Calculated properties

Task: estimate the HSE06@PBE result for the (111) surface of vacancy-ordered double perovskite Rb2SnBr6 (Fm-3m) (6.1 Å film).
Answer: calculated band gap E_g 2.8 eV

Task: estimate the PET-OMat-S (machine-learned potential) result for TiNbN2 (P4/mmm).
Answer: V/N 10 Å³/atom

Task: estimate the DFT (PBEsol) result for a (110)-oriented ordered Zr0.5Ti0.5N surface (P4/mmm) (t_film = 11.1 Å).
Answer: E_vac − E_F 2.5 eV

Q: What does vdW-DF-cx give for La_i^{0} in LaIrSi3 (I4mm) (periodic cell with 25 atoms)?
A: The N(E) within ~0.4 eV of E_F is 0.358 states/eV per atom.

Task: estimate the r²SCAN+rVV10 result for Mo2WO9 (Cmmm).
Answer: B_0 184 GPa

Task: estimate the PET-OMat-S (machine-learned potential) result for a (11-20)-oriented ordered Hf0.75Zr0.25N surface (R-3m) (t_film = 4.8 Å).
Answer: surface energy σ 2.4 J m⁻²

Q: What does DFT (PBE) give for Mg3ZnCd2S3Se3 (Cm)?
A: The V/N is 25 Å³/atom.

Q: What does DFT (PBEsol) give for the (100) surface of In2GaP3 (I-4m2) (8.1 Å film)?
A: The valence band maximum below the vacuum level is 5.2 eV.